First-principles data

r2SCAN gives NbVB (I4/mmm) a formation energy per atom of -0.6 eV per atom.